Calculated properties

[PBEsol] LaYHgZn (F-43m): min. optical phonon freq. at Γ (imag. as negative) = 72.77 cm^-1
[HSE06] Ta3Sb (Pm-3m) (remark: doubtful: it includes the strain energy of another functional's geometry): ΔH_f = -0.1 eV per atom
[CHGNet 0.3.0 (machine-learned potential)] PbSnTe2 (R3m), +2.4% uniaxial strain along [1-100], other dimensions held: min. optical phonon freq. at Γ (imag. as negative) = 15.57 cm^-1
[PBEsol] YCo4Sn (Cmmm): net spin moment = 0.7 μ_B/atom
[LDA] BiSb3S4F4 (#6): electron effective mass m* = 0.46 m_0
[r2SCAN] CsKNa2Te2 (P4mm): electron effective mass m* = 0.26 m_0
[HSE12s] Y6BiO12 (R-3): density of states within about 0.4 eV of the Fermi energy = 0.470 states/eV per atom
[TM] MgPtP (P-6m2), on the lattice of MgNiP: density of states within about 0.2 eV of the Fermi energy = 0.286 states/eV per atom, mean Fermi velocity ⟨v_F⟩ = 9.819 10⁵ m/s
[vdW-DF2] MnHfF6 (P-1): highest spin moment of any atom = 4.572 μ_B
[SevenNet-l3i5 (machine-learned potential)] Ag3LuBr6 (#146): second-order elastic constant C44 = 2.83 GPa, Poisson's ratio (Hill) = 0.438, v_L (polycrystal) = 2.674 km s⁻¹, isotropic aggregate V_S = 0.887 km s⁻¹, elastic-constant Debye temperature T_D = 97.57 K
[PBEsol] CsKPdH2 (I4mm): B_0 = 13 GPa
[optB86b-vdW] BaSrF2 (#166), -1.5% (0001) biaxial strain: density of states within about 0.2 eV of the Fermi energy = 0.307 states/eV per atom, mean Fermi velocity ⟨v_F⟩ = 2.467 10⁵ m/s, strain energy per atom = 3.123 meV per atom, average in-plane stress (tensile positive) = -1.090 GPa